Computed values

Co_Al in sapphire (alumina) (charge +1, spin 1/2, about C3 symmetry, nucleus: Al with 6 O at 1.84 to 2.04 Å, 3.57 Å from the atom with the most spin, mean of 3 alike) was studied in DD-PBE0 on HSE06 geometries (remark: the isotropic part lacks core polarization), where its isotropic ²⁷Al hyperfine coupling a equals 1.95 MHz and its axial ²⁷Al hyperfine coupling b (A∥ = a + 2b) equals 0.56 MHz.
Within HSE, the Si_Al-Li_Al associate in 2H-aluminum nitride (charge 0, spin 1/2, about C1 symmetry, nucleus: Al with 4 N at 1.87 to 1.91 Å, 1.89 Å from the atom with the most spin, the lower in isotropic coupling's size of 2 such) (remark: the isotropic part lacks core polarization) is found to have an isotropic ²⁷Al hyperfine coupling a of -26.6 MHz and an axial ²⁷Al hyperfine coupling b (A∥ = a + 2b) of 0.95 MHz.